First-principles data

formula; symmetry; case; method; remark; result
orthorhombic Ni5Al3; Cmmm; Au incorporated on the Ni sublattice (next to 6 Al and 6 Ni), 1 in 20; HSE06; -; substitutional energy 0.74 eV
Ba2LaRuO6; P-1; Hf substituting for La, 1 in 4; r2SCAN+D3(BJ); not the ground state; "total spin moment ms of the cell 11 μ_B; largest on-site spin moment 1.722 μ_B"
cubic CaYRhPd; F-43m; -; r2SCAN; -; electronic density of states near the Fermi level (within about 0.4 eV) 0.427 states/eV per atom
σ-Ni2P2O7(010) surface; -; 9.8 Å film; HSE06; not the ground state; E_surf 0.56 J/m^2
SrCaPd6Ga; Cm; -; HISS; -; computed bandgap 0.00 eV
orthorhombic CaAlB3O7; Cmme; neutral B monovacancy (site 1 of 2), 48-atom cell; CAM-B3LYP; doubtful; computed largest spacing between adjacent energy levels near the Fermi level 4.810 eV
tetragonal TiPd12Sn3; P4/mmm; Ga incorporated on the Sn sublattice (site 2 of 2), 1 in 6; SOGGA; -; electronic density of states near the Fermi level (within about 0.4 eV) 0.409 states/eV per atom
IrRuRh4Ni2Al8; Imm2; -; PBEsol; -; atomic volume 12.9 Å³ per atom
IrRh3; -; (111) film, about 11 Å thick, with Co for the outermost Ir; r2SCAN; -; "electronic density of states near the Fermi level (within about 0.2 eV) 1.222 states/eV per atom; spin polarization near EF -3.85 %; largest on-site spin moment 2.274 μ_B"
cubic HfZrRuRh; F-43m; neutral antisite Zr on the Hf sublattice, 32-atom cell; r2SCAN+SOC; -; electronic density of states near the Fermi level (within about 0.4 eV) 0.737 states/eV per atom
Ga2PAs; Pmc21; -; r2SCAN; -; electron effective mass m* 0.17 mₑ
trigonal ordered W0.75Mo0.25Mn2; P3m1; -; PBEsol; -; electronic density of states near the Fermi level (within about 0.4 eV) 1.250 states/eV per atom
SrPd2Si2; -; slab model of the (100) surface, about 8 Å thick, with Zn for the outermost Pd; vdW-DF-cx; -; WF 3.34 eV
Cu2HfSe3; C2/m; -; r2SCAN; -; hole effective mass mh* harmonically averaged over directions 0.509 mₑ
double perovskite Sr2AlTaO6; Fm-3m; -; HISS; -; "computed largest spacing between adjacent energy levels near the Fermi level 6.137 eV; computed energy gap between occupied and unoccupied states 6.137 eV"
SiC2N4; Pn-3m; Co substituting for C, 1 in 16; LDA; -; "total spin moment ms of the cell 1 μ_B; largest on-site spin moment 1.106 μ_B"